{"compound": "orthorhombic VNaCl₃", "space_group": "#62", "method": "r²SCAN+rVV10", "crystallographic density D_x [g cm⁻³]": 2.92, "crystal binding energy relative to isolated atoms [eV atom⁻¹]": 3.89}
{"compound": "trigonal MnTlNaO₄", "space_group": "#164", "method": "r2SCAN", "volume [A^3/atom]": 14.8}
{"compound": "NaBa3Ru", "space_group": "P63/mmc", "method": "r²SCAN+rVV10", "crystallographic density D_x [g cm⁻³]": 4.15, "crystal binding energy relative to isolated atoms [eV atom⁻¹]": 2.73}
{"compound": "inverse perovskite InTi₃C", "method": "r2SCAN", "volume [A^3/atom]": 15.2}